## M-phase (P21/c) ZrO2 (-111) film with 6 layers of metal ions and vacuum on both sides, bare, doped with 1 Nb for Zr and 1 N for O per 44 Å² cell, dopants in the second cation layer
r²SCAN+rVV10 results
remark: not checked against measurements; the k-mesh can miss a band edge
ionization energy of the surface near the dopants: 6.86 eV
ionization energy (IE) on the side opposite the dopants: 6.73 eV
electron affinity (EA) at the face closest to the dopants: 3.43 eV
electron affinity χ on the far side of the film: 3.29 eV
calculated band-gap energy (counting any surface states): 3.43 eV

## hydroxyl-terminated MgO(111) with 13.1 bridging OH groups per square nanometer, F atom (in CF; bonded to C) of reacted CF2 (split into CHFO (with OH from the slab, with no bond to the surface) and F (on Mg)), coverage 1.09 per nm²
r²SCAN on r²SCAN+rVV10 geometries results
remark: other products may be lower
ground-state q_Bader(F): -0.69 e

## am-SiO2 with 4.1 F per nm² of surface, etch step (*O)SiF3 + H(g) → *O• + SiHF3(g) (H• breaking the last Si-O back bond, from the Si side; once the site has reacted with 2 HF), at a site where one Si atom starts bonded to F at 1.56, F at 1.57, F at 1.57, O at 1.60 Å, 1.45 nm² cell
RPBE//r²SCAN+rVV10 results
remark: not checked against measurements; one patch of a glass that a learned potential made; one site of one small amorphous model; the surface is metastable, as it has a lower form
initial-state adsorption energy E_ads (negative values indicate binding): 0.11 eV

## amorphous In-Ga-Zn oxide (In:Ga:Zn = 2:1:1), O atom (bonded to 2 In and 1 Ga; 2.26 Å from the defect) at an O vacancy holding two H (charge +2; as one H on metal and a hydroxyl; the missing O was bonded to 1 In, 2 Ga and 1 Zn; nearest metals Ga at 1.7 Å, Zn at 2.0 Å, In at 2.2 Å, Ga at 2.9 Å and In at 3.8 Å)
r2SCAN results
remark: not checked against measurements; a learned potential made the glass; without the cell's charged background, about 0.2 eV higher per unit of positive charge; with the core hole its sign may differ
initial-state chemical shift of the O 1s binding energy from its mean in the defect-free film: -0.31 eV
initial-state O 1s core-level binding energy shift relative to the same atom in the defect-free structure: 0.14 eV

## clean Co(0001) single-crystal surface, ordered monolayer of the thiol C6H5F9S (R-SH → RS* + ½ H2, R = 1H,1H,2H,2H-perfluorohexyl)
optB88-vdW on rev-vdW-DF2 geometries results
remark: this kind of calculation missed its lab check
grafting density giving the lowest per-molecule energy (of 2.72, 3.17 and 3.81): 3.81 molecules/nm²

## amorphous In-Ga-Zn oxide (In:Ga:Zn = 3:2:1), In atom (bonded to 6 O; 2.74 Å from the defect) at an O vacancy holding two H (charge +2; as one H on metal and a hydroxyl; the missing O was bonded to 1 In, 1 Ga and 1 Zn; nearest metals Zn at 1.9 Å, Ga at 1.9 Å, In at 2.3 Å, Ga at 3.3 Å and In at 3.7 Å)
r2SCAN results
remark: not checked against measurements; a learned potential made the glass; without the cell's charged background, about 0.2 eV higher per unit of positive charge; with the core hole its sign may differ
initial-state chemical shift of the In 1s binding energy from its mean in the defect-free film: 0.09 eV
initial-state In 1s core-level binding energy shift relative to the same atom in the defect-free structure: -0.06 eV

## alpha-aluminum(III) oxide in R-3c, #167, pair made of Y at the Al position and a vacancy on the O sublattice, in its lowest form at each charge
r2SCAN results
remark: not checked against measurements
relaxation volume in charge state +1 with the Fermi level at the valence band maximum: 9.6 Å3
trace of the relaxation volume tensor for q = +1, E_F at the CBM: 17.6 Å3

## 4H-carborundum, pair made of S at the C position and Sc at the Si position, 4H polytype, charge +1, on the C site with 4 Si at 1.89 Å and the Si site with 4 C at 1.88 to 1.89 Å, atom: Sc with 4 C at 2.07 to 2.37 Å, 1 S at 2.46 Å and 3 Si at 2.68 Å, part of the defect
r²SCAN ΔSCF results
remark: such values missed their lab check, which had only other elements
Sc 2p binding energy minus that of scandium substituting for silicon in charge state -1: 0.64 eV
Sc 2p BE shift due to initial-state effects, relative to the Sc-on-Si defect at q = -1: 0.66 eV
final-state component of the Sc 2p CLS (vs. Sc_Si with q = -1): -0.02 eV